A C atom (bonded to 3 H and C; C-C 1.53 Å) of intact adsorbed ZnEt2 on Ru(0001), with a quarter layer of O in hcp hollows (2×2) (coverage 0.57 per nm²) was studied in RPBE ΔSCF on r²SCAN+rVV10 geometries (remark: not checked against measurements; at best metastable, as a reacted form is lower), where its core-level C 1s binding-energy shift (relative to C bonded to 3 H and C in gaseous ZnEt2, after adding the adsorbate-free surface's work function) equals -1.14 eV.
Within HSE06 hybrid DFT, Mg on Hf's site next to N on O's site in monoclinic HfO2 in P21/c (charge 0, spin 1/2, on the O site with 3 Hf at a mean 2.08 Å, about C1 symmetry, nucleus: Hf with 6 O at 2.09 to 2.19 Å and 1 N at 2.21 Å, 2.21 Å from the atom with the most spin) (remark: the isotropic part lacks core polarization) is found to have an isotropic ¹⁷⁷Hf hyperfine coupling a of -24.4 MHz and an axial ¹⁷⁷Hf hyperfine coupling b (A∥ = a + 2b) of -0.89 MHz.
An O atom (bonded to 4 Hf at 2.15 to 2.33 Å; 2.4 Å from the defect's centre; 4.1 Å into the monoclinic HfO2(010) from the electrode's outer plane) at H on O's site (1.8 Å into the monoclinic HfO2(010) from the electrode's outer plane) in a stack of monoclinic HfO$_2$(010) sandwiched between Mo(110) electrodes with 5.6 additional O atoms/nm² was studied in LAK ΔSCF on r²SCAN geometries (remark: atoms' shifts narrowly missed their lab check; one small model of the interface; the oxide's binding energies are probably too high), where its core-level O 1s binding energy (from the Fermi level, calibrated to one measured line) equals 531.30 eV.
The point defect Cr$_{\mathrm{Zn}}$ in sphalerite zinc selenide (net magnetization 4 μB (q = 0), 5 μB (q = -1)) was studied in DD-r²SCAN (remark: such values missed their lab check), where its emission width at 0 K (electron capture at charge 0) equals 0.15 eV.
A surface Ti atom (bonded to 5 N, and to O of the adsorbate; 0.1 Å below the adsorbate-free surface's top heavy atom; one of 3 alike) beside intact adsorbed Si(nPr)(OMe)3 on clean TiN(100) surface (coverage 0.56 × 10¹⁴ cm⁻²) was studied in RPBE ΔSCF on r²SCAN+rVV10 geometries (remark: its lab check passed, but had no case like this), where its core-level Ti 2p3/2 binding-energy shift (relative to the substrate's own line) equals 0.13 eV.
Within r²SCAN+rVV10//rev-vdW-DF2, Al(CH3CH(CH2)CH3)2Br adsorbed on Al-terminated D023-ZrAl3(110) (remark: the same calculation in rev-vdW-DF2 missed its lab check; some starts fell apart, so it may be short-lived) is found to have an adsorption energy (negative if bound) of -1.84 eV and a formation energy (against Al(s), HBr(g), CH4(g) and H2(g)) of 2.76 eV.
the reaction NiCp(NO)* → Ni(Cp)* + NO* on Ni/Si-terminated NiSi(111) precovered with 1.9 (Cp) per nm² (surface cell area 1.54 nm²) was studied in r²SCAN+rVV10//rev-vdW-DF2 (remark: the same calculation in rev-vdW-DF2 missed its lab check on clean surfaces' barriers), where its activation barrier from the adsorbed reactant equals 0.30 eV and its energy of the transition state relative to the gas-phase reactant equals -2.70 eV.
Within PBE0-D3(BJ)//ωB97X-D3(BJ), the gas-phase oxidative addition Ru(Me-amd)2(CO) + N2H4 → Ru(Me-amd)2(NH2)2(CO) (Me-amd: N,N'-dimethylacetamidinate) (remark: the same calculation in ωB97M-V missed its lab check on transition metals' reaction enthalpies; a species has a lower, rearranged form) is found to have a reaction enthalpy at 298 K of 5.8 kJ/mol.
the reaction Ir(Me-amd)(CO)* → Ir(Me-amd)* + CO* on Si-terminated IrSi(011) (axes b < a < c) precovered with 15.3 Si per nm² (1.57 nm² cell, Me-amd: N,N'-dimethylacetamidinate) was studied in harmonic transition-state theory on optB88-vdW//rev-vdW-DF2 (remark: the same calculation in rev-vdW-DF2 missed its lab check on clean surfaces' barriers; the surface itself rearranges; the layer rearranges into a higher form than its reference, and a lower one may exist; the layer is metastable), where its log10 of the backward rate constant in s⁻¹ (300 °C, per site at unit coverages) equals 7.7.
Within HISS, Ge on Si's site next to interstitial Cl in diamond cubic Si in Fd-3m (net spin 0 μB at charge +1 and 1 μB at charge 0) (remark: the pair isn't bound at some charges; from an extrapolated curve; such values missed their lab check) is found to have a relaxation energy (charge 0, from the geometry of charge +1) of 0.12 eV and a Huang Rhys factor (charge 0, from the geometry of charge +1) of 11.
Within ωB97X-D3(BJ), the entrance-channel complex of the gas-phase In(C$_2$H$_5$)(CH$_3$)$_2$ + Zn(C$_2$H$_5$)$_2$ → In(C$_2$H$_5$)$_2$(CH$_3$) + Zn(C$_2$H$_5$)(CH$_3$) exchange reaction (spin singlet) is found to have a Zn-C distance (bond that the reaction forms) of 3.02 Å and a Zn-C Mayer bond order (bond that the reaction forms) of 0.06.
An O atom (bonded to 1 Ga and 3 Zn; 3.26 Å from the defect) at interstitial H (charge +1; as a hydroxyl; nearest metals In at 2.7 Å, In at 2.8 Å, Zn at 2.8 Å, Zn at 2.8 Å and Ga at 3.1 Å) in amorphous In-Ga-Zn oxide (In:Ga:Zn = 2:1:3) was studied in r2SCAN meta-GGA (remark: such values missed their lab check; a learned potential made the glass; includes a lasting rearrangement of the glass), where its quadrupole coupling C_Q of ¹⁷O equals -1.04 MHz and its field-gradient asymmetry η equals 0.64.
Within HSE06 ΔSCF on r²SCAN geometries, the Te$_{\mathrm{As}}$–N$_{\mathrm{As}}$ complex in cubic gallium arsenide (charge +1, atom: N with 4 Ga at 2.03 to 2.08 Å, part of the defect) (remark: such values missed their lab check; one k-point can split like atoms by about 0.3 eV) is found to have a core-level N 1s binding-energy shift (relative to N on As's site at charge 0) of 0.29 eV.
The band of the antisymmetric Ru-O stretch of O bonded to Pt and Ru (one mode per cell) at the reacting site after the step RuO4 → RuO3* + O* on bare platinum (111) substrate (cell area 1.1 nm²) was studied in DFT (PBEsol) (remark: the product may have lower forms), where its mean length of the stretching bonds equals 1.779 Å.
a shorted capacitor of polar (Pca21) HfO2 (001) between Rh(110) electrodes (8 cation planes thick, fcc Rh strained to fit the film, abrupt single-domain model, polarization counted from cubic fluorite, polarized from bottom to top, with one O moved from the film's outermost layer into the electrode at the bottom interface, one per 79 Å², neutral cell, planes counted from the interface that the polarization points away from) was studied in r²SCAN+rVV10 (remark: not checked against measurements), where its density of states at the Fermi level in cation plane 1 equals 0.065 per eV per cation, its density of states at the Fermi level in cation plane 2 equals 0.0049 per eV per cation, its density of states at the Fermi level in cation plane 3 equals 0.00028 per eV per cation, its density of states at the Fermi level in cation plane 4 equals 2e-05 per eV per cation, its density of states at the Fermi level in cation plane 5 equals 3.6e-05 per eV per cation and its density of states at the Fermi level in cation plane 6 equals 0.00043 per eV per cation.
Within r²SCAN with HSE06 band edges, N on O's site in Aurivillius-phase SrBi2Ta2O9 in Cmc21 (on the 8b site with 1 Ta neighbours at a mean 1.89 Å, in the growth that favours it most, with chemical potentials relative to the elements of -1.03 eV for N and -2.25 eV for O) (remark: not checked against measurements) is found to have a formation energy with Fermi level in mid gap of 3.24 eV.
Within rev-vdW-DF2//r²SCAN+rVV10, the etch step *RuCl2 + *Cl → RuCl3(g) (the Ru is an adatom, and takes Cl from the terrace) on RuAl(110) with 1.0 Cl per nm² on its terrace (1.00 nm² cell) (remark: not checked against measurements; its electronic state is in doubt; r2SCAN+rVV10's magnetism here may be an artefact; the open-shell product is less sure) is found to have a reaction energy (to the separated products) of 5.43 eV, a desorption energy of the gaseous product of 4.80 eV and a desorption energy of the gaseous product (from its lowest adsorbed form found) of 4.95 eV.
Within r²SCAN ΔSCF on HSE06 geometries, an O atom (bonded to 2 Al at 1.84 to 1.87 Å and 1 Ga at 1.85 Å; 3.0 Å from the defect's centre; 0.8 Å into the amorphous Al2O3 from the interface at the Ga face (0001) of Al0.25Ga0.75N) at a Ga dangling bond (backed by three N) with added OH (charge 0; 0.3 Å into the amorphous Al2O3 from the interface at the Ga face (0001) of Al0.25Ga0.75N) in a stack of Al$_2$O$_3$/Al$_{0.25}$Ga$_{0.75}$N(0001) (remark: atoms' shifts narrowly missed their lab check; one small model of the interface; the glass has partly ordered) is found to have a core-level O 1s binding-energy shift (relative to the mean line inside the amorphous Al2O3 without the defect) of -0.28 eV.
Fluorine diffusing interstitially in RuO$_2$ (ruthenium dioxide) in No. 136 (at the highest-energy transition state for diffusion along [001], F coordinated by 2 Ru and 6 O) was studied in r2SCAN meta-GGA (remark: run without spin, though r2SCAN would give the crystal moments), where its shortest F-Ru distance equals 1.92 Å, its shortest F-O distance equals 2.11 Å, its distance of F from the nearest ideal O site equals 1.44 Å and its length of F's hop equals 1.29 Å.
a shorted capacitor of polar (Pca21) Hf0.5Zr0.5O2 (111) between Pt(111) electrodes (6 cation planes thick, ordered alloy, fcc Pt strained to fit the film, abrupt single-domain model, polarization counted from cubic fluorite, with Y in place of all the outermost cations and 1/2 O removed for each outermost cation at its top interface, polarized away from the top interface) was studied in RPBE on r²SCAN+rVV10 geometries (remark: not checked against measurements; an electrode reconstructed in the reference capacitor), where its shift of the top interface's electron barrier from the stoichiometric interface's equals 0.94 eV.
Within HSE06 hybrid DFT, P21/c ZrO$_2$ with 3.12% of the cations replaced by Sr and 6.25% by Nb (zero stress, one Zr$_{29}$Nb$_2$SrO$_{64}$ special quasirandom structure (SQS)) is found to have a mean static permittivity (at fixed strain) of 20.6, a lowest principal static permittivity (at fixed strain) of 16.8, a middle principal static permittivity (at fixed strain) of 21.5 and a highest principal static permittivity (at fixed strain) of 23.5.
Within HSE06-D3(BJ)//r²SCAN+rVV10, the reaction O-H* + O-InMe(dmp)* → (O)2In(dmp)* + CH4 (later ligand exchange; following O-H* + InMe2(dmp) → O-InMe(dmp)* + CH4; the grafted In is bonded to one O and one OH of the surface; dmp = 3-dimethylaminopropyl) on hydroxylated bixbyite In$_2$O$_3$(111), OH_br density = 3.4 nm⁻² (br = bridging) (1.78 nm² surface cell) (remark: r2SCAN+rVV10 missed its lab check on barriers; a lower path may exist; may be largely strain) is found to have an activation barrier of 1.95 eV and a reverse barrier (from an intermediate) of 0.73 eV.
Within RPBE-D3//r²SCAN+rVV10, SiMe3Cl adsorbed on bare zinc-blende ZnS(110) (coverage 0.82 per nm², intact) (remark: the same calculation in r2SCAN+rVV10 missed its lab check) is found to have an adsorption energy (negative if bound) of -0.57 eV.
Within r²SCAN+rVV10, aluminum- and gadolinium-doped Pca2_1 Hf$_{0.5}$Zr$_{0.5}$O$_2$ with the two dopants on 6.25% and 6.25% of the cation sites respectively and 3.12% of the O sites vacant for charge compensation (no applied stress, one quasirandom Hf$_{14}$Zr$_{14}$Al$_2$Gd$_2$O$_{62}$ supercell, single-domain homogeneous reversal by way of the T phase (P4_2/nmc)) (remark: not checked against measurements; the tetragonal structure is distorted; the reversed state isn't stable) is found to have a barrier to reach the tetragonal phase of 8.4 meV per formula unit.
The point defect Ru$_{\mathrm{Zn}}$ in MgZnO$_2$ in No. 26 (atomically ordered alloy) was studied in r²SCAN with HSE06 band edges, where its zero phonon line (hole capture at charge +1) equals 1.99 eV, its relaxation energy (hole capture at charge +1) equals 1.16 eV, its mean phonon energy (hole capture at charge +1) equals 64 meV, its lower bound on the Huang Rhys factor (hole capture at charge +1) equals 18.1, its classical barrier to nonradiative capture (hole capture at charge +1) equals 0.15 eV and its emission width at 300 K (hole capture at charge +1) equals 0.70 eV.
antipolar o-ZrO$_2$ (Pbca) with 6.25% La cation substitution compensated by 1.56% vacancies on the O sublattice (0% biaxial strain relative to the polar phase's (111) plane, lowest-energy orientation for this phase, one Zr$_{30}$La$_2$O$_{63}$ SQS cell) was studied in r2SCAN meta-GGA (remark: not checked against measurements), where its energy relative to the polar Pca21 film equals -2.8 meV per formula unit.
Nb in place of one Rh atom 4.3 Å below the Rh(111) surface was studied in RPBE on rescaled rev-vdW-DF2 geometries (remark: the same calculation in rev-vdW-DF2 missed its lab check on pure metals), where its substitution energy (Nb taken from solid Nb, Rh returned to solid Rh) equals -1.85 eV.
The recoil ejection of O from the surface of bare anatase TiO2(001) (O atom 0.92 Å below the topmost atom, with 3 O-Ti bonds to the surface, recoil along the outward surface normal, 1.28 nm² cell, 0 K) was studied in r²SCAN molecular dynamics (remark: not checked against measurements), where its outward kinetic energy left to the O once it has escaped (estimated after a recoil of 11.44 eV) equals 0.44 eV and its outward kinetic energy left to the O once it has escaped (estimated after a recoil of 12.28 eV) equals 1.50 eV.
Within HSE06 hybrid DFT, interstitial H near the interfaces of the Si(110)/SiO$_2$/HfO$_2$ stack (0.6 Å into the Si from interface 1, the upper (110) face of Si against SiO$_2$, bonded to 1 Si at charge +1, bonded to 1 Si at charge -1) (remark: one site in one model; its depth differs with its charge) is found to have a net spin moment (charge state -1) of 0.00 μB, a length of the H atom's shortest bond, to Si (charge state -1) of 1.748 Å and an intrinsic atomic orbital (IAO) charge of the H atom (charge state -1) of -0.23 e.
Within r²SCAN molecular dynamics, the recoil ejection of CuN from the surface of initially bare Cu(111), then modified (added N: 6.1 per nm²) (kick along the outward normal to the group CuN as a whole with ligands that it shared with its neighbours, which has 5 Cu-Cu, 1 Cu-N and 3 N-Cu bonds to the surface and whose Cu is outermost, 0.66 nm² cell at 0 K, one trajectory after a recoil of 8.445 eV, the departing fragment being the kicked atoms with any ligands that hung on them, less any that have broken away) is found to have a rise of the departing fragment (at 12.96 fs) of 0.58 Å, a rise of the departing fragment (at 25.81 fs) of 1.07 Å, a rise of the departing fragment (at 40.36 fs) of 1.51 Å, a rise of the departing fragment (at 65.44 fs) of 2.04 Å, a rise of the departing fragment (at 96.31 fs) of 2.51 Å and a rise of the departing fragment (at 135.61 fs) of 3.02 Å.
the gas-phase reaction Al(CH$_3$CH(CH$_3$)O)(CH$_3$)$_2$ + PH$_3$ → Al(CH$_3$)$_2$(PH$_2$) + CH$_3$CH(CH$_3$)OH was studied in transition-state theory with Eckart tunneling on r²SCAN-D4//ωB97X-D3(BJ) (remark: the same calculation in ωB97M-V missed its lab check on rates), where its log10 of the rate constant in cm³ molecule⁻¹ s⁻¹ (100 °C, high-pressure limit) equals -22.3, its log10 of the rate constant in cm³ molecule⁻¹ s⁻¹ (200 °C, high-pressure limit) equals -20.4, its log10 of the rate constant in cm³ molecule⁻¹ s⁻¹ (300 °C, high-pressure limit) equals -19.2 and its log10 of the rate constant in cm³ molecule⁻¹ s⁻¹ (400 °C, high-pressure limit) equals -18.4.
Within r2SCAN meta-GGA, the 18 O atoms (those within 4 Å of the defect) at an O vacancy with one H 2.3 Å away (charge -1; as H on metal; the missing O was bonded to 2 In and 2 Ga; the metals nearest to the vacant site are In at 1.8 Å, Ga at 2.2 Å, In at 2.4 Å, Ga at 2.4 Å and In at 2.8 Å) in amorphous In-Ga-Zn-O (In:Ga:Zn = 3:2:1) (remark: not checked against measurements; a learned potential made the glass; metals trap two of the electrons, and in HSE06 such forms are almost never as stable as charge +1; without the cell's charged background, about 0.2 eV higher per unit of positive charge) is found to have a mean initial-state O 1s binding-energy shift (relative to the same atoms without the defect) of 0.14 eV.